| Compound | Symmetry | Case | Theory | Remark | Electron effective mass [electron masses] |
|---|---|---|---|---|---|
| Hf₃SnO₈ | P2/m, No. 10 | under an applied pressure of 3 GPa | DFT-PBE | - | 0.59 |
| Sb₂Te₃ | - | 2D sheet | PBE+D3 | - | 0.10 |
| Zn₂SO | Cm, No. 8 | - | DFT-PBEsol | - | 0.16 |
| ScGe₂SbS₅ | - | 2D sheet, isotropic in-plane strain of +1% | DFT-PBEsol | - | 2.28 |
| CsInO2 | P63/mmc | at 16 GPa | DFT-PBEsol | - | 0.32 |
| TaNbO₅ | P2₁/m, No. 11 | biaxial ε_∥ = +0.8%, (001) plane | DFT-PBEsol | - | 0.62 |
| RbBiTe₂ | P6₃/mmc, No. 194 | - | DFT-PBEsol | - | 0.14 |
| CoCO₃ | R3̄c, No. 167 | - | LAK | - | 2.44 |
| ZrMoO₅ | I4mm, No. 107 | - | DFT (LDA) | doubtful | 0.39 |
| LiBiSn₂O₆ | R3, No. 146 | under an applied pressure of 4 GPa | DFT-PBEsol | - | 0.91 |
| Cs₅RbI₆ | P3̄m1, No. 164 | - | DFT (LDA) | - | 0.32 |
| BaLa₃As₃S | P6̄m2, No. 187 | - | DFT-PBE | - | 1.09 |
| Cd2ZnTe3 | Imm2 | -3% biaxial strain in the (010) plane | DFT (LDA) | - | 0.07 |
| GeSc2Se2Te2 | I-4m2 | +2% biaxial strain in the (001) plane | DFT-PBEsol | - | 0.48 |
| Sr₂HfTiO₆ | Pmm2, No. 25 | biaxial ε_∥ = +3%, (001) plane | SCAN | - | 1.07 |
| Na2MoO4 | Fd-3m | -0.5% uniaxial strain along [001] | DFT (r2SCAN) | doubtful | 4.87 |
| Ge₂Sc₂S₅ | P3̄m1, No. 164 | - | rev-vdW-DF2 | - | 0.38 |
| K2MgPbO4 | F-43m | - | mBJ | - | 0.58 |
| Zn5Se2Te3 | R3m | +1% biaxial strain in the (10-10) plane | DFT-PBE | - | 0.07 |
| Ba₂Cd₂BiAsF₂ | P4mm, No. 99 | biaxial ε_∥ = -1%, (001) plane | DFT-PBE | - | 0.21 |
| ilmenite-type MgGeO3 | R-3 | - | revPBE | - | 0.31 |
| Ge₄SSe₇ | C2, No. 5 | - | DFT (r2SCAN) | - | 1.14 |
| SnPbSSe | Pm, No. 6 | -2.25% strain along the [010] axis, no transverse cell relaxation | rev-vdW-DF2 | doubtful: the k-points may have missed a band edge, or a crossing of bands | 0.21 |
| YScAl₂N₄ | Cm, No. 8 | - | rSCAN | - | 0.40 |